Ba2CoO4 (space group P21/c); r²SCAN+U; formation enthalpy: -2.26 eV per atom
Cs2Ni(NO3)4 (space group P-1); r²SCAN+U (remark: without LO-TO splitting); maximum zone-center phonon frequency (no LO-TO splitting): 1544 1/cm
GeRuSe (space group Pmn21), electron carriers; r²SCAN+SOC (remark: The undoped crystal's own electrons and holes change the coefficient by 10 μV/K or more up to 10¹⁸ per cm³ at 600 K and up to 10¹⁹ at 900 K, and the second set's often at heavier doping and lower temperature too. Those values hang on the gap, and on giving electrons and holes the same relaxation time. r2SCAN usually makes a gap too narrow. HSE06 gives these bands a gap of 1.10 eV); S at carrier concentration 1e+18 cm⁻³ and T = 600 K: -528 μV/K; S at carrier concentration 1e+19 cm⁻³ and T = 600 K: -442 μV/K; S at carrier concentration 1e+20 cm⁻³ and T = 600 K: -253 μV/K; S at carrier concentration 1e+21 cm⁻³ and T = 600 K: -100 μV/K
Ag3AuS2 (space group R32); DFT-r2SCAN; ordinary refractive index: 2.679; refractive index nc (E ∥ c): 2.811